Calculated properties

[ωB97X-D3(BJ)] the gas-phase abstraction SnCl2 + H → SnCl + HCl: Hirshfeld charge on the Sn in the first product = 0.26 e, H-Cl distance (new bond in the second product) = 1.28 Å, H-Cl Mayer bond order (new bond in the second product) = 0.99